DFT results

## Cu$_4$CoSnSiS$_7$ in P1
PET-OMat-S+D3(BJ) (machine-learned potential) results
remark: not the ground state
bulk modulus: 83 GPa

## Ni$_5$PtAl$_2$ in I4/mmm
r2SCAN results
bulk modulus: 208 GPa

## Ba$_4$AgAuO$_4$F$_2$ in C2/m
PBEsol results
bulk modulus: 49 GPa

## Mn$_2$FeGe in F$\bar{4}$3m
PBEsol results
remark: doubtful
bulk modulus: 225 GPa

## CoNiZn2 in Fm-3m
PET-OMat-S (machine-learned potential) results
bulk modulus: 153 GPa

## Ni$_5$PdSi$_3$ in Amm2
r2SCAN results
bulk modulus: 183 GPa

## Zr$_4$Ti$_2$NbBi in Amm2
HSE06 results
bulk modulus: 108 GPa

## SrMg$_5$Te$_5$Se in Cm
PET-OMAD-S+D3(BJ) (machine-learned potential) results
bulk modulus: 52 GPa

## Sb$_3$Te$_2$Se$_2$ in C2/m
MACE-MPA-0 (machine-learned potential) results
bulk modulus: 16 GPa

## Pd2Au5Ag2 in C2/m
PBEsol results
bulk modulus: 169 GPa

## Zr2VCo2Cu in C2/m
r2SCAN results
bulk modulus: 171 GPa

## TiRh5Ga4 in P4/mmm
PBEsol results
bulk modulus: 212 GPa